Formula  System  Functional  Remark  Result
O-vacancy defect in a-In-Ga-Zn-O of metal composition In:Ga:Zn = 1:3:6 (atomic)  structure 6, 154 atoms per cell  DD-PBE0  a learned potential made the glass; not checked against measurements; corrected for the glass's own relaxation  percolation threshold energy for long-range hopping above the most stable site, charge state +2 1.33 eV
β-Si3N4  Si monovacancy adjacent to a N monovacancy, charge -1, on the N site with 3 Si at 1.73 Å and the N site with 3 Si at 1.73 to 1.74 Å, atom: N with 2 Si at 1.63 Å, 1.8 Å from the defect  PBEsol ΔSCF on r2SCAN geometries  such values missed their lab check  ΔE_B(N 1s) relative to the same site in the perfect lattice -2.91 eV; N 1s core-level binding energy shift relative to the average over N sites in the perfect crystal -2.81 eV